Calculated properties

Task: estimate the GGA-PBEsol result for a neutral Ge vacancy (site 5 of 5) in Ge5 Si1 (P6₃mc, No. 186) (supercell size: 48 atoms, chemical potential limit: Ge-rich) (remark: doubtful: it includes the strain energy of another functional's geometry).
Answer: energy of formation 2.46 eV

Q: What does WC give for the (100) surface of Si2CGe (Pmn21) (5.2 Å film)?
A: The N(E) within ~0.2 eV of E_F is 0.452 states/eV per atom.